Within r²SCAN, BiAuPdSn (space group P3m1, #156) is found to have a volume of 23.0 Å^3/atom.